First-principles data

Calculations on tetragonal MoO6Sr2Zn (101) (terminated by a half layer of Zn over O, from the bulk band edges) with hybrid DFT (HSE06) yield an ionization potential (IP) of 6.0 eV.